Computed values

When a surface Ga atom (bonded to 4 O, and to N of the adsorbate; 0.8 Å below the adsorbate-free surface's top heavy atom) beside intact adsorbed Ti(NMe2)4 on amorphous InGaZnO4 with 6.9 OH groups/nm² (adsorbate coverage of 0.86 per nm²) is calculated with r2SCAN ΔSCF on r2SCAN+rVV10 geometries (remark: its lab check passed, but had no case like this; one small patch, and a learned potential made the glass; the surface is metastable, as it has a lower form; its calibration, in a metal, may not carry over), the Ga 2p3/2 BE (vs. E_vac of the adsorbate-free surface, one-point calibration to experiment) is 1121.67 eV.